CdGeK₂S₂Se₂ [C2, #5] / HSE06 (remark: doubtful) / hole mass (harmonic mean over directions) 0.865 m_e
SnZrO3 [R-3], sheet, 2 layers / LDA / hole mass (harmonic mean over directions) 0.755 m_e
WMo2S4Te2 [Cm], sheet, 2 layers / HISS+SOC (remark: doubtful) / hole mass (harmonic mean over directions) 0.408 m_e
LiNbO3-type GeO₃Zn [R3c, #161] / SCAN / hole mass (harmonic mean over directions) 2.470 m_e